DFT results

At the PET-OMat-S (machine-learned potential) level, SrPdSb3 (space group I4mm) shows a formation energy of -0.52 eV per atom. According to PBEsol, Rb2NaTa3O9 (space group P-3m1) (on the lattice of K2NaTa3O9) (remark: doubtful) has a hole mass (harmonic mean over directions) of 1.448 m_e. According to r²SCAN, CdSnAsP (space group Ama2) (C2 order with 58% unlike pairs) has a calculated band gap of 0.00 eV. At the MACE-MPA-0 (machine-learned potential) level, CoNi3Al4 (space group Pmmm) (+1% biaxial strain in the (100) plane) shows a volume of 12.0 Å³ per atom.